Simulation summary

formula & symmetry & theory & remark & result \\
\hline
K8PaO6 & R-3 & r2SCAN+rVV10 & - & fraction of daylight transmitted by a 10-nm-thick film 93 %; bandwidth of hyperbolic dispersion 0.70 eV; absorptive part ε2 of the interband dielectric function averaged from 800 to 2500 nm 0.09 \\
Sc8SnS4 & I4/m & r2SCAN & - & C16 18.5 GPa \\
intermetallic TiNi₃Al₂ & P3̄m1 & r2SCAN & - & unscreened plasma energy of the conduction electrons 3.36 eV; minimum Drude plasma frequency over polarization directions 3.29 eV; first (lowest) plasmon energy 16.80 eV; absorptance averaged over the solar spectrum in the opaque limit 46 %; fraction of daylight transmitted by a 10-nm-thick film 27 %; bandwidth of hyperbolic dispersion 0.00 eV \\
Sc3InS6 & R3 & r2SCAN & - & C11 132 GPa; C12 66.8 GPa; C13 61.8 GPa; C33 130 GPa; C44 37.1 GPa; C14 -1.8 GPa \\
KLiBaH₄ (potassium lithium barium hydride) & Cmcm & r2SCAN shifted to the HSE06 gap & - & static refractive index n(0) 1.83; electronic dielectric constant 3.34; n at 589 nm 1.89; birefringence in the long-wavelength limit 0.022; 589 nm birefringence 0.026; Abbe number Vd 19 \\
Tm₂GeI₂ & R3̄m & r2SCAN+rVV10 & - & formation energy -1.40 eV atom⁻¹ \\
Sc₂CBi & P6₃/mmc & r2SCAN & - & minimum scandium–carbon bond distance d_min 2.32 Å; minimum scandium–bismuth bond distance d_min 3.17 Å \\
Sr₃Cu₂O₆ (strontium copper oxide) & I4/mmm & r2SCAN & - & N(EF) 0.17 per eV per atom \\
Y₂ScAuN (yttrium scandium gold nitride) & P4/mmm & r2SCAN & - & volume-specific absorption cross-section σ_abs/V of a small sphere in H₂O (400–700 nm) 18 μm²/μm³; volume-specific absorption cross-section σ_abs/V of a small sphere in H₂O (700–1350 nm) 7.9 μm²/μm³ \\
C₇H₈MnO₇ & P3₂21 & r2SCAN+rVV10 shifted to the HSE06 gap & - & refractive index perpendicular to the c axis at 589 nm 1.68; c-axis refractive index at 589 nm 1.73 \\
Ti₂Mn₄Ga₃C₃ (titanium manganese gallium carbide) & C2/c & r2SCAN & - & partial DOS of Ti 3d states at EF per eV and Ti atom 0.69; partial DOS of Mn 3d states at EF per eV and Mn atom 0.67; partial DOS of Ga 4s states at EF per eV and Ga atom 0.032; partial DOS of Ga 4p states at EF per eV and Ga atom 0.15; partial DOS of C 2p states at EF per eV and C atom 0.15 \\
Hf3Ni2Pt2As4 & Pm & r2SCAN & metallic, and in good metals electrons carry most of the heat & bulk/shear modulus ratio 2.29; longitudinal speed of sound 4.11 km/s; shear-wave speed cs 2.16 km/s; mean sound velocity vm 2.41 km/s; Debye temperature (ΘD) 280 K; κL,min 0.71 W/mK \\
intermetallic Y₂PtCu & Pmn2₁ & r2SCAN & - & partial DOS of Y 4d states at EF per eV and Y atom 0.89; partial DOS of Pt 5d states at EF per eV and Pt atom 0.12; partial DOS of Cu 3d states at EF per eV and Cu atom 0.068 \\
C₁₂H₁₂N₂O₂S₂ & P1̄ & r2SCAN+rVV10 & - & E(VB) − E(VB−1) 0.07 eV \\
La₂NiPt₃Si₄ (lanthanum nickel platinum silicide) & P4̄m2 & r2SCAN & - & product of resistivity and electron mean free path along the least favourable axis 39.3 ×10⁻¹⁶ Ω m² \\
ReSbO₂F₈ & P2₁/c & r2SCAN+rVV10 & - & average Bader charge of Re 3.15 e; average Bader charge of Sb 3.39 e; average Bader charge of O -0.64 e; average Bader charge of F -0.66 e \\